{"compound": "fluorite-type SiO2", "space_group": "Fm-3m", "method": "non-SCC DFTB (tight binding)", "energy relative to the C2/c structure [meV/atom]": 1589}